DFT results

Compound, Case, Functional, Remark, Result
YF3, "N migration by the interstitial mechanism, orthorhombic, charge -3", r2SCAN, "r2SCAN's barrier changed by +0.31 eV from the smaller supercell to the larger, so it may not be converged in the cell's size; this method missed its lab check", migration barrier along [0 0 1] 1.58 eV
zinc-blende GaAs, "diffusion of interstitial bromine, q = -1", HSE06, not checked against measurements, migration energy E_m for 3D transport 0.84 eV
bcc W, vacancy-mediated gold diffusion on the tungsten sublattice, r2SCAN, -, migration barrier for 3D percolation 2.00 eV; energy of the highest-lying transition state in which the impurity atom moves 0.74 eV; Arrhenius activation energy for diffusion 4.77 eV; E_f^vac 3.67 eV; solute-vacancy binding energy (positive = attractive) 0.90 eV
C, "B migration by the vacancy mechanism, diamond-cubic, on C's site, paired with a vacancy of C, charge -1, unpaired electrons: 2", HSE06, this method missed its lab check, migration energy E_m for 3D transport 4.47 eV